Zn2SeS (P-4m2), 3 + 3 superlattice by r2SCAN -> electron band mass 0.16 m₀